B3LYP-D4/C-PCM with no outer waters run on [Ce(C5H7NO4)(H2O)5]+ in water, square antiprismatic, doublet, ligand bound by 1 amine N and 2 carboxyl O; ligand, in any protonation state: L-glutamate finished: oxygen–hydrogen bond length for the most positive hydrogen = 0.970 Å, ZPVE = 648.8 kJ mol⁻¹, number of atoms coordinated to Ce = 8
B3LYP-D4/C-PCM with no outer waters run on [Ce(SO4)(H2O)7]2+ cation in aqueous media, tricapped trigonal prismatic, singlet, ligand bound by 2 sulfuryl O; ligand, in any protonation state: sulfate finished: oxygen–hydrogen bond length for the most positive hydrogen = 0.972 Å, ZPVE = 494.8 kJ mol⁻¹, number of atoms coordinated to Ce = 9
B3LYP-D4/C-PCM with no outer waters run on [Mo(C2O4)(H2O)4]+ in water, octahedral, quartet, ligand bound by 2 carboxyl O; ligand, in any protonation state: oxalate finished: oxygen–hydrogen bond length for the most positive hydrogen = 0.973 Å, ZPVE = 329.6 kJ mol⁻¹, number of atoms coordinated to Mo = 6
B3LYP-D4/C-PCM with no outer waters run on aqueous [Te(C4H4O6)(OH)2], seesaw, singlet, ligand bound by 1 alcohol O and 1 carboxyl O, protonated at alcohol O and carboxyl O; ligand, in any protonation state: L-tartrate finished: oxygen–hydrogen bond length for the most positive hydrogen = 0.983 Å, ZPVE = 314.4 kJ mol⁻¹, number of atoms coordinated to Te = 4